DFT results

GGA-PBEsol gives a neutral C vacancy (site 1 of 2) in Ta6CoC3S6 (space group C2/m) (32-atom cell, from the pure elements) a ΔEf of 1.9 eV.
GGA-PBEsol gives neutral B_i in Sc5RuNi2 (space group #140) (32-atom cell, from the pure elements) a ΔEf of 0.1 eV.
GGA-PBEsol predicts that a neutral Nb vacancy in Nb3Sb (space group Pm-3n) (32-atom cell, Sb-rich) has a ΔEf of 2.2 eV.
r²SCAN gives a neutral Zr interstitial in K2ZrTaO6 (space group Fm-3m) (40-atom cell, from the pure elements) a ΔEf of -8.8 eV.
GGA-PBEsol predicts that neutral N_i in ZnGaBi (space group #216) (24-atom cell, from the pure elements) (remark: doubtful) has a ΔEf of 1.3 eV.
TM gives neutral Vac_Al (site 2 of 2) in Ga6Al2P5Sb3 (space group #160) (48-atom cell, from the pure elements) (remark: doubtful: it includes the strain energy of another functional's geometry) a ΔEf of 1.3 eV.
DFT-LDA predicts that neutral Vac_O (5-fold site) in Cd2SnO4 (space group #55) (28-atom cell, from the pure elements) (remark: doubtful: it includes the strain energy of another functional's geometry) has a ΔEf of 3.7 eV.
GGA-PBEsol predicts that neutral Vac_Ge in Ba2NiGe (space group #160) (28-atom cell, from the pure elements) has a ΔEf of 2.2 eV.
r²SCAN+D4 gives neutral Vac_In (site 2 of 4) in In7GaP4As4 (space group #25) (32-atom cell, from the pure elements) (remark: doubtful) a ΔEf of 4.0 eV.
GGA-PBEsol gives neutral H_i in HfSnGe2O8 (space group #44) (36-atom cell, from the pure elements) a ΔEf of 0.7 eV.
optB86b-vdW predicts that neutral Vac_Hf (11-fold site) in Hf6CuAs2 (space group #157) (27-atom cell, from the pure elements) (remark: doubtful: it includes the strain energy of another functional's geometry) has a ΔEf of 3.0 eV.
HSE gives neutral Al_Pt in PtNiAl2 (space group #119) (36-atom cell, from the pure elements) (remark: doubtful: it includes the strain energy of another functional's geometry) a ΔEf of 1.7 eV.